Calculated properties

## non-crystalline In–Ga–Zn oxide with [In]:[Ga]:[Zn] = 3:2:1, O atom (bonded to 2 In and 1 Ga; 3.23 Å from the defect) at an O vacancy (charge +2; the missing O was bonded to 1 In, 1 Ga and 2 Zn; nearest metals In at 2.2 Å, Zn at 2.3 Å, Ga at 2.5 Å, Zn at 2.6 Å and In at 3.6 Å)
HSE06 on r2SCAN geometries results
remark: such values missed their lab check; a learned potential made the glass; includes a lasting rearrangement of the glass
¹⁷O NMR quadrupolar coupling parameter C_Q: 4.49 MHz

## amorphous indium gallium oxide with an atomic In:Ga ratio of 1:5, O atom (bonded to 1 In and 2 Ga; 2.75 Å from the defect) at interstitial H (charge -1; as a hydroxyl; nearest metals Ga at 2.6 Å, Ga at 2.7 Å, Ga at 2.8 Å, Ga at 2.9 Å and Ga at 3.0 Å)
LAK on r2SCAN geometries results
remark: such values missed their lab check; a learned potential made the glass; metals trap two of the electrons, and in HSE06 such forms are almost never as stable as charge +1; includes a lasting rearrangement of the glass
¹⁷O NMR quadrupolar coupling parameter C_Q: 5.72 MHz